DFT results

| crystal | system | method | remark | segregation energy with respect to the interstitial solute in bulk Ti (negative if bound) [eV] |
|---|---|---|---|---|
| hcp Ti (11-21)[1-100] symmetric tilt grain boundary containing O | most stable interstitial segregation site, A = 0.74 nm² per solute atom | r²SCAN | this method missed its lab check | 0.02 |